DFT results

Formula & Theory & Remark & Thermodynamic threshold energy at 0 K [eV] \\
\hline
gas-phase dissociative electron attachment e⁻ + PtMe3(NH2) → PtMe3 + NH2⁻ & B2GP-PLYP-D3(BJ)//ωB97X-D3(BJ) & not checked against measurements & 1.99 \\